{"formula": "a-In-Ga-Zn-O (In:Ga:Zn = 1:3:6) containing an O_i defect", "xc": "HISS", "remark": "a learned potential made the glass; not checked against measurements; it may sooner change its charge at most sites; a lower hop is often missed", "standard deviation over sites of the lowest single-hop barrier (charge 0, the O-O bond passes to another pair of O) [eV]": 0.37}
{"formula": "chlorine substituting for oxygen in amorphous indium gallium zinc oxide (In:Ga:Zn = 1:1:4)", "xc": "DD-PBE0", "remark": "a learned potential made the glass; not checked against measurements; a lower hop is often missed; one hop doesn't show how mobile it is", "σ over sites of the minimum single-hop migration barrier, Cl at q = +1 [eV]": 0.48}